crystal, symmetry, case, theory, strain perpendicular to the (0001) plane [%]
Co₆Cu, R3̄m, (0001) plane strained biaxially by -1%, GGA-PBEsol, 0.546
ordered In₀.₄Al₀.₆P₀.₆As₀.₄, R3m, (0001) plane strained biaxially by +1.6%, GGA-PBEsol, -0.895
Na₂CoNiO₄, P3̄m1, (0001) plane strained biaxially by -0.8%, GGA-PBEsol, 0.528
Zn₆S₅Se, P3m1, (0001) plane strained biaxially by +0.75%, GGA-PBEsol, -0.467
ordered MoS₀.₅Se₁.₅, P6̄m2, (0001) plane strained biaxially by -0.5%, PBE+D3(BJ), 0.194
ZrMoN₂, P6̄m2, (0001) plane strained biaxially by +1.5%, GGA-PBEsol, -0.795
In3NPAs, P3m1, +3% biaxial strain in the (0001) plane, GGA-PBE, -1.825
Ge₂Bi₂Te₅, R3m, (0001) plane strained biaxially by -0.5%, rev-vdW-DF2, 0.369